We ran MACE-MPA-0 (machine-learned potential) on InAlSb2 [R3m] (+1.5% biaxial strain in the (0001) plane) and found that its lowest optical-branch frequency at the BZ center (negative for an imaginary mode) is 40.96 cm^-1.